- CuSnAsS4 (Imma): r2SCAN electron density of states mass 0.36 m_e, effective density of conduction states at 300 K 5.4e+18 per cm³, distance to the next conduction band 0.00 eV, hole mass 0.89 m_e, hole density of states mass 2.8 m_e, effective density of valence states at 300 K 1.2e+20 per cm³
- MnAu6Al (I4/mmm): r2SCAN formation energy -0.22 eV per atom
- CaAgGa2Al (I-4m2): r2SCAN states at the Fermi level 0.35 per eV per atom
- Zr4AsN3 (P63/mmc): r2SCAN resistivity times mean free path along worst axis 33.5 ×10⁻¹⁶ Ω m²
- Zr3Cu2Al4 (C2/m): r2SCAN calculated band gap 0.00 eV
- Ba3Sr4Ag2 (C2/m): r2SCAN volume 50.4 Å³ per atom
- Y3Pt4Ge13 (R3c): r2SCAN states at the Fermi level per eV per atom of its element (Y 4d) 0.36, states at the Fermi level per eV per atom of its element (Pt 5d) 0.20, states at the Fermi level per eV per atom of its element (Ge 4s) 0.058, states at the Fermi level per eV per atom of its element (Ge 4p) 0.19
- Hg3Te2I2 (C2/c): r2SCAN+rVV10 mean electron effective mass 0.29 electron masses
- HfZrTiNi3PdAs4 (Pm): r2SCAN formation energy -0.80 eV per atom
- Ni3Pt (I4/mmm): r2SCAN elastic constant (C11) 307 GPa, elastic constant (C12) 187 GPa, elastic constant (C13) 178 GPa, elastic constant (C33) 310 GPa, elastic constant (C44) 126 GPa, elastic constant (C66) 108 GPa
- Ca2CuGe (P21/m): r2SCAN elastic constant (C11) 65.0 GPa, elastic constant (C12) 23.9 GPa, elastic constant (C13) 24.0 GPa, elastic constant (C22) 115 GPa, elastic constant (C23) 24.7 GPa, elastic constant (C33) 63.7 GPa
- Ba2AgZnSn2 (P-6m2): r2SCAN electrons per atom (filled shells, Ba 5p) 6.0, band centre from the Fermi level (filled shells, Ba 5p) -13.59 eV, electrons per atom (filled shells, Ag 4d) 9.8, band centre from the Fermi level (filled shells, Ag 4d) -4.67 eV, electrons per atom (filled shells, Zn 3d) 10, band centre from the Fermi level (filled shells, Zn 3d) -7.18 eV
- AgVS2 (P63/mmc): HSE06 sizes of the largest moments within atomic spheres (V) 1.27 μB
- TiPd2Au (P4/mmm): r2SCAN mean Bader basin volume (Ti) 9.7 Å³, mean Bader basin volume (Pd) 17.5 Å³, mean Bader basin volume (Au) 18.5 Å³
- Mg8PbBi6 (R-3): r2SCAN+rVV10 electrons per atom (filled shells, Pb 6s) 1.9, band centre from the valence band top (filled shells, Pb 6s) -8.00 eV, electrons per atom (filled shells, Pb 6p) 2.0, electrons per atom (filled shells, Bi 6s) 1.8, band centre from the valence band top (filled shells, Bi 6s) -10.83 eV, electrons per atom (filled shells, Bi 6p) 4.7
- CoSe2 (cobalt diselenide) (P-3m1): r2SCAN+rVV10 plasma frequency 4.37 eV, rms Fermi velocity 4.88 ×10⁵ m/s, resistivity times mean free path 13.1 ×10⁻¹⁶ Ω m², lowest plasma frequency 3.20 eV, highest plasma frequency 4.85 eV, resistivity times mean free path along best axis 10.6 ×10⁻¹⁶ Ω m²
- HoNiC2 (Amm2): r2SCAN interband ε2 (3 eV) 8.6, interband ε2 (5 eV) 5.4
- Pd4Cu2Zn3 (P-3m1): r2SCAN states at the Fermi level per eV per atom of its element (Pd 4d) 0.15, states at the Fermi level per eV per atom of its element (Cu 3d) 0.13, states at the Fermi level per eV per atom of its element (Zn 3d) 0.007
- MnZrSnSe3 (Cmcm): r2SCAN+rVV10 largest spin moment within a sphere 3.63 μB
- HfCuSi (I4/mmm): r2SCAN interband ε2 (0.5 eV) 33, interband ε2 (0.75 eV) 22, interband ε2 (1 eV) 16, interband ε2 (1.25 eV) 13, interband ε2 (1.5 eV) 12, interband ε2 (2 eV) 18
- Ca3Mg2In3 (Immm): r2SCAN formation energy -0.39 eV per atom
- Y2Mg17 (R-3m): r2SCAN unscreened plasma energy of free electrons 3.37 eV, least unscreened plasma energy over polarisations 3.24 eV, lowest plasmon 10.84 eV, plasmonic quality −ε1/ε2 at 633 nm 0.94, sunlight absorbed by an opaque piece 25 %, daylight through a 10 nm film 18 %
- MgRh2IrO6 (R3): r2SCAN electron density of states mass 16 m_e, effective density of conduction states at 300 K 1.5e+21 per cm³, distance to the next conduction band of its spin 0.88 eV, hole mass 6.7 m_e, hole density of states mass 16 m_e, effective density of valence states at 300 K 1.6e+21 per cm³
- Ag2CoSn3Se8 (R-3m): r2SCAN magnetisation 0.034 T, spin polarisation at Fermi level 99 %